Compound & System & Theory & Remark & Result \\
\hline
B in-diffusion saddle point for the Si termination of NbSi$_2$(10-12) & B areal density 1.0 × 10¹⁴ cm⁻², lowest-energy subsurface site no deeper than 2.15 Å ↔ lowest-energy site at 2.15–4.3 Å depth & rev-vdW-DF2 & the saddle leads to a state with a displaced host atom & wavenumber ν̃ of the lower of two localised B modes across the path in a static lattice 366 cm⁻¹; frequency ν of the stiffer of the two B vibrations perpendicular to the diffusion path, host held fixed 560 cm⁻¹ \\
subsurface interstitial B under the Rh(110) surface & 1.6 B atoms/nm², most stable site up to 2.15 Å deep & rev-vdW-DF2 & a host atom moved far off its site & wavenumber ν̃ of the lowest of three localised boron vibrations in a static lattice 265 cm⁻¹; B local vibrational mode (LVM) frequency, middle of three, host frozen 346 cm⁻¹; highest of the three B normal-mode frequencies in a rigid host 670 cm⁻¹ \\
transition state for inward diffusion of B at RuAl(110) with mixed Al/Ru termination & B areal density 1.3 × 10¹⁴ cm⁻², lowest-energy subsurface site no deeper than 2.15 Å ↔ lowest-energy site at 2.15–4.3 Å depth & rev-vdW-DF2 & - & wavenumber ν̃ of the lower of two localised B modes across the path in a static lattice 467 cm⁻¹; frequency ν of the stiffer of the two B vibrations perpendicular to the diffusion path, host held fixed 891 cm⁻¹ \\